First-principles data

crystal & symmetry & case & functional & remark & magnetic moment [μ_B/atom] & measured \\
\hline
CaCoNiP2 & I-4m2 & - & AM05 & - & 0.11 & - \\
intermetallic Ni3Cu & Pmmm & - & r²SCAN & - & 0.46 & - \\
ordered Na0.5Li0.5Ni2O3 & P-3m1 & - & r²SCAN & - & 0.50 & - \\
intermetallic Ni3Fe & R-3m & -2.4% [0001] uniaxial strain & GGA-PBE & - & 1.07 & unstrained Ni3Fe (Cu3Au type, Pm-3m): saturation moment per atom 1.2 μB (0 K, ordered state) \\
MoSn3S8 (molybdenum tin sulfide) & R-3m & ε_biax = -3.6% in the (11-20) plane & GGA-PBEsol & doubtful: differences from other cells or methods may come from unequal k-meshes, smearings or other settings & 0.06 & - \\
EuSi3 (europium silicide) & P4/mmm & - & optB88-vdW+U & - & 0.00 & - \\
NiO (nickel oxide) & Fm-3m & ε_biax = -1.2% in the (001) plane & WC & not the ground state; doubtful & 0.83 & - \\
Ni2GeO4F2 & Pnma & - & vdW-DF-C09 & - & 0.22 & - \\